## orthorhombic Bi2Se2S (space group #62)
r2SCAN+rVV10 results
elastic modulus c44: 32.3 GPa
elastic modulus c55: 25.2 GPa
elastic modulus c66: 3.6 GPa

## TbS2 (space group P21/c)
r2SCAN results
elastic modulus c44: 65.6 GPa
elastic modulus c55: 39.8 GPa
elastic modulus c66: 43.3 GPa
elastic modulus c15: -0.1 GPa
elastic modulus c25: 3.8 GPa
elastic modulus c35: 8.0 GPa

## CuAlTeSe (space group Cc)
r2SCAN results
elastic modulus c11: 107 GPa
elastic modulus c12: 29.3 GPa
elastic modulus c13: 51.5 GPa
elastic modulus c22: 106 GPa
elastic modulus c23: 51.3 GPa
elastic modulus c33: 88.7 GPa

## Mn2Si(P2O7)2 (space group C2/c)
r2SCAN+U results
elastic modulus c46: 2.6 GPa